Simulation summary

Task: estimate the DFT (r2SCAN) result for monoclinic BiSc3S6 (space group P2_1/m) (at 300 K).
Answer: median group velocity vg of the heat carriers in the direction of maximum thermal conductivity 1.6 km s⁻¹ and median lifetime of heat-carrying phonons along the direction of highest thermal conductivity 2.4 ps